According to rSCAN, Zr$_{2}$InC MAX phase (uniaxially strained by -3% along [0001]) has a density of states within about 0.2 eV of the Fermi level of 0.285 states/eV per atom.
At the GGA-PBE level, CaCdZn (Ima2, orthorhombic) ((001) biaxial strain, ε = +3%) shows a density of states within about 0.2 eV of the Fermi level of 0.611 states/eV per atom, an energy relative to the unstrained cell of 9.025 meV/atom and a mean in-plane stress, positive in tension of 2.024 GPa.
According to GGA-PBEsol, InAl$_{5}$ (C2/m, monoclinic) has a density of states within about 0.2 eV of the Fermi level of 0.415 states/eV per atom.
At the GGA-PBEsol level, Sn2Ge3 (Cm) (+0.75% biaxial strain in the (001) plane) shows a density of states within about 0.2 eV of the Fermi level of 0.056 states/eV per atom, an energy relative to the unstrained cell of 0.869 meV/atom and a mean in-plane stress, positive in tension of 0.756 GPa.
At the WC level, C15 ZrZn$_{2}$ (Fd-3m, cubic) (at 6 gigapascals) shows a density of states within about 0.2 eV of the Fermi level of 1.248 states/eV per atom.
According to GGA-PBEsol, Ni2Ga3 (P-3m1) has a density of states within about 0.2 eV of the Fermi level of 0.280 states/eV per atom.
According to GGA-PBE, Ag$_{2}$SeP (R-3m, rhombohedral) (at 5 gigapascals) has a density of states within about 0.2 eV of the Fermi level of 0.475 states/eV per atom and a mean Fermi velocity of 7.019 10⁵ m/s.
According to GGA-PBE, Si$_{4}$Ge$_{3}$C (P-43m, cubic) (uniaxially strained by +3% along [111]) has a density of states within about 0.2 eV of the Fermi level of 0.067 states/eV per atom, an energy relative to the unstrained cell of 9.021 meV/atom and a uniaxial stress, positive in tension of 5.201 GPa.
According to DFT-LDA, MnSiSb$_{2}$ (P3m1, trigonal) has a density of states within about 0.2 eV of the Fermi level of 0.580 states/eV per atom, a mean Fermi velocity of 3.459 10⁵ m/s, a spin polarisation near the Fermi level of -46.30 % and a largest spin moment on one atom of 3.097 μB.
At the r2SCAN+rVV10 level, Sr$_{2}$HfTaO$_{6}$ (P4/mmm, tetragonal) shows a density of states within about 0.2 eV of the Fermi level of 0.233 states/eV per atom.
In experiments on Fe (Im-3m), the ordered moment is 2.2 μB (for Fe, polarized neutron diffraction). At the DFT-LDA level, alpha-iron shows a density of states within about 0.2 eV of the Fermi level of 1.004 states/eV per atom, a mean Fermi velocity of 3.965 10⁵ m/s, a spin polarisation near the Fermi level of 44.44 % and a largest spin moment on one atom of 2.162 μB.
At the r²SCAN level, ScZrTaV (Pmm2) (+0.75% biaxial strain in the (001) plane) shows a density of states within about 0.2 eV of the Fermi level of 0.991 states/eV per atom and a mean Fermi velocity of 3.246 10⁵ m/s.
At the GGA-PBE level, nickel trialuminide (NiAl$_{3}$) (R-3m, rhombohedral) ((0001) biaxial strain, ε = +1.5%) shows a density of states within about 0.2 eV of the Fermi level of 0.320 states/eV per atom.
According to GGA-PBEsol, ordered CoPdSi$_{0.5}$Ge$_{0.5}$ (P3m1, trigonal) (-2.25% strain along [0001], no Poisson relaxation) has a density of states within about 0.2 eV of the Fermi level of 0.658 states/eV per atom, an energy relative to the unstrained cell of 4.005 meV/atom and a uniaxial stress, positive in tension of -4.446 GPa.
At the GGA-PBEsol level, rutile platinum dioxide shows a density of states within about 0.2 eV of the Fermi level of 0.512 states/eV per atom.
According to optB88-vdW, WReS2Se2 (R3m) has a density of states within about 0.2 eV of the Fermi level of 0.632 states/eV per atom.
According to GGA-PBE, ZrNbCN (R3m) (-1% biaxial strain in the (0001) plane) has a density of states within about 0.2 eV of the Fermi level of 0.334 states/eV per atom, a mean Fermi velocity of 6.629 10⁵ m/s, an energy relative to the unstrained cell of 4.021 meV/atom and a mean in-plane stress, positive in tension of -5.434 GPa.
At the SCAN level, SmKO$_{2}$ (P6$_{3}$/mmc, hexagonal) shows a density of states within about 0.2 eV of the Fermi level of 1.387 states/eV per atom, a spin polarisation near the Fermi level of 95.86 % and a largest spin moment on one atom of 4.916 μB.
At the GGA-PBEsol level, Y$_{4}$Se$_{3}$ (R-3m, rhombohedral) shows a density of states within about 0.2 eV of the Fermi level of 0.558 states/eV per atom.
According to vdW-DF-cx, TaMoN2 (P-6m2) (on the lattice of TaNbN2) has a density of states within about 0.2 eV of the Fermi level of 0.478 states/eV per atom and a mean Fermi velocity of 4.562 10⁵ m/s.
According to GGA-PBE, La$_{2}$MnAlO$_{6}$ (P4/mmm, tetragonal) (at 5 gigapascals) (remark: doubtful) has a density of states within about 0.2 eV of the Fermi level of 0.181 states/eV per atom and a spin polarisation near the Fermi level of -36.93 %.
According to r²SCAN, FeCo$_{2}$Ni (P4/mmm, tetragonal) has a density of states within about 0.2 eV of the Fermi level of 1.049 states/eV per atom, a mean Fermi velocity of 2.729 10⁵ m/s, a spin polarisation near the Fermi level of -77.56 % and a largest spin moment on one atom of 2.801 μB.
At the GGA-PBE level, antiperovskite Sm$_{3}$InN (+1.5% strain along [001], no Poisson relaxation) shows a density of states within about 0.2 eV of the Fermi level of 4.021 states/eV per atom, a spin polarisation near the Fermi level of 75.38 %, a largest spin moment on one atom of 5.421 μB, an energy relative to the unstrained cell of 1.455 meV/atom and a uniaxial stress, positive in tension of 1.315 GPa.
According to GGA-PBEsol, CrMoN$_{2}$ (P-3m1, trigonal) ((0001) biaxial strain, ε = +2.4%) (remark: doubtful) has a density of states within about 0.2 eV of the Fermi level of 0.719 states/eV per atom and a mean Fermi velocity of 4.051 10⁵ m/s.